Computed values

Compound & Symmetry & Theory & Elastic Debye temperature [K] \\
\hline
AlAgTa & Imma, orthorhombic & PBEsol & 379.6 \\
Cu$_2$Mo & P6/mmm, hexagonal & HSE06 & 421.5 \\
ZnGeN2 & I-42d & PBEsol & 591.1 \\
NiIrW$_2$ & P4/mmm, tetragonal & r2SCAN & 389.1 \\
AlZn$_2$AgSe$_4$ & I$\bar{4}$2m, tetragonal & PBEsol & 249.2 \\
PtKO$_6$I & P312, trigonal & LDA & 308.4 \\
AlAgSc$_2$ & P4/mmm, tetragonal & PBEsol & 346.2 \\
ordered Ge$_{0.5}$Si$_{0.5}$O$_2$ & P2/c, monoclinic & r2SCAN & 950.0 \\
CsRbK$_2$ZnP$_2$ & R3m & PBEsol & 158.9 \\
AgYS$_2$ & C2/m, monoclinic & PBEsol & 256.1 \\
Na2LiAs & P63/mmc & PBEsol & 341.3 \\
Tl2SBr2Cl4 & I4/mmm & LC-ωPBE & 141.8 \\
VNb$_2$TiN$_4$ & Pmm2, orthorhombic & PBEsol & 800.2 \\
BaAlGaO4 & P1 & PBEsol & 376.6 \\
Zn$_3$BeTeS$_3$ & R3m, rhombohedral & PBEsol & 344.1 \\
GaKGeS$_4$ & I$\bar{4}$, tetragonal & LDA & 256.9 \\